Calculated properties

1. gas-phase reaction Rh2Cl2(CO)4 → 2 RhCl(CO)2: optB88-vdW//PBE0-D3(BJ) (remark: not checked against measurements) reaction enthalpy for dissociation at 298 K 216.1 kJ mol⁻¹